DFT results

With r2SCAN with HSE06 band edges, we obtain for N-site C (C_N) in lithium azide (No. 12) (Wyckoff position 2d (0, 0.5, 0.5)) (remark: further charges may be stable) a FWHM at 300 K of the luminescence from electron capture by a centre of charge 0 of 0.67 eV. With r2SCAN+rVV10 with HSE06 band edges, we obtain for Ge-site Sb (Sb_Ge) in Cu2CdGeTe4 (No. 121) a 300 K emission peak width (FWHM) for capture of a VBM hole by the 0 charge state of 0.18 eV. Calculations on a vacant In site (Vac_In) in Rb6InP3S14 (No. 15) with r2SCAN+rVV10 with HSE06 band edges yield a FWHM at 300 K of the luminescence from electron capture by a centre of charge 0 of 0.55 eV. Calculations on Zn-site Ni (Ni_Zn) in AgZn2GaO4 (No. 121) with r2SCAN with HSE06 band edges (remark: further charges may be stable) yield a 300 K emission peak width (FWHM) for capture of a VBM hole by the 0 charge state of 0.32 eV.